Simulation summary

MgZr2N3 (Pnma)
functional: r2SCAN, for the best-conducting or the mean polarisation
energy of the lowest plasmon for the best-conducting or the mean polarisation: 2.19 eV

InNiSc (P-62m)
functional: isotropic Eliashberg theory in r2SCAN
superconducting temperature by isotropic Eliashberg theory in r2SCAN: 2.9 K

Mo3ZnSe4 (P1)
functional: r2SCANh
static permittivity: 16.9

TiCuGd2O6 (P21/m)
functional: r2SCAN
lowest optical vibration at Γ: 75 cm⁻¹

magnesium bromide (P42/mnm)
functional: a calculation of effective masses (r2SCAN on HSE06's structure, without spin-orbit coupling)
distance from the electrons' edge to the other spin's: 0.00 eV
electrons' distance to the next band at their edge: 1.79 eV
holes' least distance to the next band, among the states near their edge: 0.28 eV
hole mass in the lightest direction: 1.19 mₑ
hole mass in the heaviest direction: 2.12 mₑ
distance from the holes' edge to the other spin's: 0.00 eV

scandium nickel borocarbide (P4/mmm)
functional: r2SCAN
density: 5.38 g/cm³
energy above competing phases: 94 meV/atom
cohesive energy: 6.00 eV/atom
states at Fermi level: 0.45 per eV per atom

CdSb2I2 (R-3m)
functional: r2SCAN+D4
density: 5.50 g/cm³
energy above competing phases: 41 meV/atom

InNi2O4(100) (Fd-3m)
functional: r2SCAN
surface energy: 1.26 J/m²

Zr5S8 (R-3m)
functional: r2SCAN, from the Fermi surface
mean plasma frequency: 3.66 eV

MgSi5C5 (P3m1)
functional: r2SCAN
energy of formation: -0.23 eV per atom

orthorhombic-I titanium dioxide
functional: HSE06+D3
net moment: 0.00 μB per atom

CsSrAsSe4 (Pnma)
functional: r2SCAN+rVV10
energy above competing phases: -4 meV/atom

Nb5Ni2B5 (Cmcm)
functional: r2SCAN
net moment: 0.00 μB per atom

iridium monoboride (P-6m2)
functional: r2SCAN
ratio of the second-greatest to the greatest of the three principal plasma energies: 1
share of sunlight that a flat surface absorbs: 44 %
transmittance of daylight through a film 10 nm thick: 30 %
plasmonic quality −ε1/ε2 at 633 nm: 0.00
reflectance at 633 nm: 53 %
contrast of the reflectance between polarisations at 633 nm: 25 points

Cu3LiS8 (R-3)
functional: r2SCAN
volume: 16.4 Å³ per atom

Zn4B6O12Se (I-43m), (110) surface
functional: r2SCAN
remark: may be polar
surface energy: 1.45 J/m²

BiDy3Cs4S8 (R-3m)
functional: r2SCAN with the gap of HSE06, with independent particles
film's extinction coefficient k at 193 nm: 1.09
film's refractive index n at 193 nm: 2.09

aluminum metaborate (Pnma)
functional: r2SCAN, of the electrons alone, at long wavelengths
birefringence: 0.059
refractive index: 1.569

MoTiN2 (P63/mmc)
functional: r2SCAN
energy of formation: -1.12 eV per atom

AlAgK2SbAs (C2/m)
functional: r2SCAN
shear modulus: 15 GPa
Young's modulus: 39 GPa

ordered MgSe0.5S0.5 (R-3m), temperature: 300
functional: Boltzmann equation in PET-MAD, on a structure that the potential relaxed and DFT didn't
mean lattice thermal conductivity at 300 K by the Boltzmann equation in a learned potential: 5.10 W/(m K)
lattice thermal conductivity in its best direction at 300 K by the Boltzmann equation in a learned potential: 5.14 W/(m K)
lattice thermal conductivity in its worst direction at 300 K by the Boltzmann equation in a learned potential: 5.07 W/(m K)
ratio of the best direction's lattice thermal conductivity to the worst's at 300 K by the Boltzmann equation in a learned potential: 1.01
mean lattice thermal conductivity with one isotope of each element at 300 K by the Boltzmann equation in a learned potential: 5.24 W/(m K)
mean width of the phonons, as a share of their frequency, at 300 K by the Boltzmann equation in a learned potential: 2.35 %

lanthanum aluminate (I4/mcm)
functional: r2SCAN
net moment: 0.00 μB per atom

Li5B6C6 (P-31m), spin-orbit: if heavy
functional: isotropic Eliashberg theory in r2SCAN
superconducting temperature by isotropic Eliashberg theory: 25.8 K

GaScO3 (R3m)
functional: r2SCAN
bulk modulus: 202 GPa